First-principles data

Ti(cyclo[CCHCHCHCH])Cl3 adsorbed on Si-terminated C54-TiSi2(111) was studied in RPBE//rev-vdW-DF2 (remark: the same calculation in rev-vdW-DF2 missed its lab check), where its ΔEf [Ti(s), CH4(g), HCl(g), H2(g) reference] equals 2.72 eV.
the vanadium gallium carbide V2GaC (P63/mmc) (geometry optimized at the r²SCAN level) was studied in HSE06 hybrid DFT, where its ballistic conductance per unit area across the (0001) plane equals 0.415 ×10¹⁵ S/m², its ballistic conductance per unit area across the (10-10) plane equals 0.690 ×10¹⁵ S/m², its ballistic conductance per unit area across the (11-20) plane equals 0.691 ×10¹⁵ S/m² and its ballistic conductance per unit area across the (10-11) plane equals 0.687 ×10¹⁵ S/m².
amorphous Al2O3 with 2.7 HF nm⁻² adsorbed on the clean surface (1.11 nm^2 surface supercell) was studied in RPBE//r²SCAN+rVV10 (remark: a rebuilt layer, which a real surface needn't reach; one patch of a glass that a learned potential made), where its shift of the vacuum level from the unmodified surface, relative to the potential deep in the slab equals 0.64 eV.
a rearranged form of bare monoclinic HfO2(001), after replacing 8.5 O per nm² by S (1.05 nm^2 surface supercell) was studied in r²SCAN+rVV10 (remark: a rebuilt layer, which a real surface needn't reach; from a provisional projection), where its initial-state average ICOHP of the back bonds to O left unbroken, for surface Hf that gains 2 added S neighbours equals -4.29 eV and its average Hf-O back-bond ICOHP after surface modification (unbroken bonds, surface Hf with 2 added S) equals -4.12 eV.
A Zn atom (bonded to 4 O; 3.22 Å from the defect) at interstitial H (charge -1; as a hydroxyl; nearest metals Zn at 2.4 Å, Zn at 2.4 Å, Zn at 2.6 Å, Zn at 2.8 Å and Zn at 2.9 Å) in a-In-Zn-O (cation ratio In:Zn = 1:5) was studied in r2SCAN meta-GGA (remark: not checked against measurements; a learned potential made the glass; it may ionize in a larger cell; metals trap two of the electrons, and in HSE06 such forms are almost never as stable as charge +1; includes a lasting rearrangement of the glass; without the cell's charged background, about 0.2 eV higher per unit of positive charge; with the core hole its sign may differ), where its Zn 1s binding energy shift in the initial-state approximation, relative to the Zn mean in the pristine film equals 0.30 eV and its initial-state ΔBE(Zn 1s) vs. the same atom without the defect equals 0.01 eV.
Within r²SCAN+rVV10//rev-vdW-DF2, Ir(acac)3* decomposition to Ir(acac)2* and acac* over Ir(211) (acac: acetylacetonate) (remark: the same calculation in rev-vdW-DF2 missed its lab check; DFT didn't follow the whole path) is found to have an Ea from the adsorbed reactant of 1.22 eV and an apparent activation barrier, referenced to the gas-phase reactant of -2.77 eV.
H transfer from H2O* to hfac* to form Hhfac* and OH* on the Ru(0001) surface (Hhfac: hexafluoroacetylacetone (enol), hfac: hexafluoroacetylacetonate) was studied in harmonic transition-state theory on rev-vdW-DF2 (remark: this method missed its lab check on barriers), where its log10 of the reverse reaction rate per site in s⁻¹ at unit coverages and 300 °C equals 12.0.
Within r2SCAN meta-GGA, a Ga atom (bonded to 4 O; 1.63 Å from the defect) at an O vacancy (charge 0; the missing O was bonded to 2 Ga and 1 Zn; nearest metals Ga at 1.6 Å, Zn at 1.6 Å, Ga at 1.7 Å, Zn at 3.1 Å and In at 3.3 Å) in amorphous-phase InGaZnO4 (remark: not checked against measurements; a learned potential made the glass; with the core hole its sign may differ) is found to have a Ga 1s binding energy shift in the initial-state approximation, relative to the Ga mean in the pristine film of 0.61 eV and an initial-state ΔBE(Ga 1s) vs. the same atom without the defect of 0.30 eV.
Within r²SCAN+rVV10//rev-vdW-DF2, the reaction HfN* → Hf* + N* on Hf/N-terminated HfN(100) (remark: the same calculation in rev-vdW-DF2 missed its lab check; the program warned about an electronic state) is found to have an Ea from the adsorbed reactant of 3.11 eV.
a pair of neutral Ga and Tl atoms in vacuum (lowest electronic state identified) was studied in scalar-relativistic r²SCAN, where its HOMO eigenvalue at an interatomic distance of 1.4 Å equals -5.57 eV, its HOMO eigenvalue at an interatomic distance of 1.5 Å equals -5.37 eV, its HOMO eigenvalue at an interatomic distance of 1.6 Å equals -5.20 eV, its HOMO eigenvalue at an interatomic distance of 1.8 Å equals -4.91 eV, its HOMO eigenvalue at an interatomic distance of 2 Å equals -4.64 eV and its HOMO eigenvalue at an interatomic distance of 2.2 Å equals -4.40 eV.
aniline adsorbed on Si(100)-(2×1), with one OH and one H on each dimer, and every OH on the same side of the row (molecular adsorption, coverage 0.85 nm⁻²) was studied in rev-vdW-DF2//r²SCAN+rVV10 (remark: not checked against measurements), where its ΔE_ads (negative means binding) equals -0.76 eV.
tetragonal (P4mm) PbTiO3(001) sandwiched between short-circuited Pt(001) electrodes (13 cation planes thick, ending in PbO, fcc Pt strained to fit the film, abrupt single-domain model) was studied in r²SCAN+rVV10 (remark: this method missed its lab check; includes any change in the interface's bonding), where its switching-induced shift of the electron injection barrier (P away from minus toward the electrode) equals 0.35 eV, its change in electron Schottky barrier height on polarization reversal, scaled to a thick film (P away from minus toward the electrode) equals 0.36 eV and its screening length λ_eff equals 0.018 Å.
Within B2GP-PLYP-D3(BJ)//ωB97X-D3(BJ), the gas-phase dissociative ionization e⁻ + Se(OMe)2 → Se(OMe)⁺ + OCH3 + 2 e⁻ (remark: not checked against measurements) is found to have a 0 K thermochemical threshold energy of 11.05 eV.
Within PBE0-D3(BJ), the gas-phase reaction Al(acac)I2 → Al(CH3C(O)CHC(CH2)O)I + HI (acac: acetylacetonate) (remark: not checked against measurements) is found to have a reaction enthalpy at 298 K of 286.5 kJ mol⁻¹ and an entropy change of the reaction at 298 K and 1 bar of 144 J/(mol K).
Within r²SCAN+rVV10, the reaction HfCl4 → HfCl3* + Cl* at a full inhibitor layer of (dimethylamino)dimethyl(octyl)silane (bound by SiMe2(nOct)(NMe2) → SiC11H26N* + CH3*; 1.3 per nm²), less one molecule per cell, on bare W(110) (1.48 nm² cell) is found to have a Hf–Cl distance of the forming or breaking bond in the activated complex of 4.00 Å and a Cl–W distance of the forming or breaking bond in the activated complex of 2.53 Å.
gaseous TaO2Br⁻ (doublet, anion of: bromodioxotantalum) was studied in ωB97X-D3(BJ), where its energy of zero-point vibrations equals 0.160 eV.
Within B2GP-PLYP-D3(BJ)//ωB97X-D3(BJ), the gas-phase dissociative ionization e⁻ + Mo(NCMe) → Mo + MeCN⁺ + 2 e⁻ (NCMe: acetonitrile) (remark: not checked against measurements) is found to have a 0 K thermochemical threshold energy of 12.79 eV.
Within RPBE//rev-vdW-DF2, Mo(110) with adsorbed CH3CH2C(O)CHCHCCH (remark: the same calculation in rev-vdW-DF2 missed its lab check) is found to have a binding energy to the surface (negative if bound) of -4.14 eV and a formation energy taking CH4(g), H2O(g) and H2(g) as reference states of 6.69 eV.
Within harmonic transition-state theory on optB88-vdW//rev-vdW-DF2, the reaction SiH* → H* + Si* on Si-terminated TaSi2(10-12) (remark: the same calculation in rev-vdW-DF2 missed its lab check on barriers) is found to have a log10 kf(200 °C) in s⁻¹ of 7.6, a log10 kf(300 °C) in s⁻¹ of 8.6, a log10 kf(400 °C) in s⁻¹ of 9.2 and a log10 of the reverse reaction rate per site in s⁻¹ at unit coverages and 300 °C of 8.3.
An N atom (in CH5GaN; bonded to 2 H and Ga; accepting 2 H bonds from N, donating an H bond to N) of the adsorbed product of the step N-GaMe2* + NH3 → N-GaMe(NH2)* + CH4 (earlier: GaMe3 binds at N-H and loses Me as CH4) on β-Si3N4 (0001) with surface densities of 6.0 nm⁻² for NH2 and 6.0 nm⁻² for NH (coverage = 0.67/nm2) was studied in PBEsol ΔSCF on r²SCAN+rVV10 geometries (remark: its lab check passed, but had no case like this; the product may have lower forms), where its binding energy Eb of the nitrogen 1s level with respect to the vacuum level of the surface without adsorbates (calibrated to one measured line) equals 401.33 eV and its ΔEB(N 1s) relative to the substrate line equals 0.78 eV.
wurtzite AlN co-doped with Zn (4.17% of cation sites) and V (2.08% of cation sites) (relaxed lattice parameters and positions (zero stress), one Al45Zn2VN48 SQS, no configurational averaging) was studied in DFT-LDA, where its longitudinal wave velocity along the c axis at constant electric displacement equals 10.52 km/s.
Within PBE0-D3(BJ) on r²SCAN+rVV10 geometries, one Ne atom in vitreous SiO2 (remark: not checked against measurements; a learned potential made the glass) is found to have an energy of solution at the energetically preferred site (w.r.t. the free gas, negative means bound, median of 5 model cells) of -0.08 eV.
a single As-for-Nb substitution 1.2 Å under the terminating Si plane of NbSi2(10-12) (As moves off-site on relaxation) was studied in RPBE on rescaled rev-vdW-DF2 geometries (remark: the same calculation in rev-vdW-DF2 missed its lab check on pure metals; metastable, as a structure with a displaced host atom lies lower; reference state: metastable, as a structure with a displaced host atom lies lower), where its E_seg (vs. equivalent site 4.1 Å deep, negative when this site is preferred) equals -1.83 eV.
Within LC-ωPBE-D3(BJ)/SMD//B3LYP-D4 with no outer waters, the aqueous equilibrium [BF3(OH)]⁻ + HF ⇌ [BF4]⁻ + H2O (remark: not checked against measurements, and ωB97M-V/SMD's mean absolute error on binding constants is 8.1 log units) is found to have a logarithm of the equilibrium constant (log_10 K) at 25 °C of 7.7.
Within CCSD(T)//PBE0-D3(BJ), the gas-phase reaction As(NMe2)3 → AsH(NMe2)2 + MeN=CH2 (remark: not checked against measurements) is found to have a single-step enthalpy barrier at 298 K of 317.8 kJ mol⁻¹.
barium-doped Hf0.5Zr0.5O2 in the polar Pca2_1 phase, Ba on 3.12% of cation sites with compensating V_O on 1.56% of O sites (biaxially strained (-3%) (111) film, one Zr16Hf15BaO63 special quasi-random supercell, monodomain state, direction 1 the long axis and direction 3 the polar axis, with P measured from fluorite) was studied in r²SCAN+rVV10, where its piezoelectric tensor component e33 at fixed internal coordinates equals 0.59 C/m2, its internal-strain contribution to the piezoelectric constant e33 equals -3.21 C/m2 and its clamped-ion component C33 of the elastic tensor equals 455 GPa.
Within r2SCAN meta-GGA, an O atom (bonded to 2 Ga and 1 Zn; 3.77 Å from the defect) at an O vacancy (charge +2; the missing O was bonded to 1 Ga and 3 Zn; nearest metals Ga at 2.1 Å, Zn at 2.2 Å, Zn at 2.2 Å, Zn at 2.2 Å and Ga at 3.0 Å) in a-Ga-Zn-O (cation ratio Ga:Zn = 1:1) (remark: such values missed their lab check; a learned potential made the glass; includes a lasting rearrangement of the glass; the sign means little, as η is near 1) is found to have a ¹⁷O quadrupole coupling C_Q (eQV_zz/h) of 5.65 MHz and a η (EFG) of 0.92.
Within r²SCAN-D4//ωB97X-D3(BJ), the gas-phase dissociation CFBr2I → CBr2I + F (remark: not checked against measurements) is found to have a dissociation energy at 0 K of 4.26 eV.
Within r2SCAN meta-GGA, the 90° Lomer dislocation in BAs (F-43m) (Burgers vector 1/2⟨110⟩, line along ⟨110⟩, glide plane (001), core structure: 5/7 ring, dipole array with cores 16 Å apart) (remark: not checked against measurements; the crystal between the cell's cores is strongly sheared) is found to have a d_min(B-As) at the As core of 1.98 Å, a maximum B–As bond length at the As core of 2.36 Å and a d(As-As) at the As core of 2.47 Å.
the gas-phase dissociation AgCl(CO)⁻ → Ag(CO)⁻ (as loosely held pieces) + Cl was studied in ωB97M-V//ωB97X-D3(BJ) (remark: not checked against measurements), where its dissociation energy at 0 K equals 4.03 eV.
Within CCSD(T)//ωB97X-D3(BJ), gaseous Te(SiMe3)2 (name: bis(trimethylsilyl)tellurium) (remark: not checked against measurements) is found to have an ionization energy without geometry relaxation of 7.77 eV and an ionization energy (adiabatic) of 7.43 eV.
Within ωB97X-D3(BJ), the gas-phase reaction Hf(CH3O)(MeCp)2(CH3) + cyclo[NHSiH2NHSiH2] → Hf(NHSiH2NHSiH2CH3)(CH3O)(MeCp)2 (second reactant: a molecular model of a silazane ring of two Si; surface modeled: silicon nitride) (remark: a structure keeps a stray imaginary mode) is found to have a reaction entropy ΔSr (298 K, 1 bar) of -178.7 J/(mol K) and a zero-point energy correction to the reaction enthalpy of 8.7 kJ mol⁻¹.